Calculated properties

Nb3Si2(100) (P4/mbm)/TiC(100) (Fm-3m)
functional: r2SCAN+rVV10
ideal work of separation: 3.22 J/m2
minimum atom–atom distance between film and substrate: 1.92 Å
ΔΦ (film relative to the substrate): -0.208 eV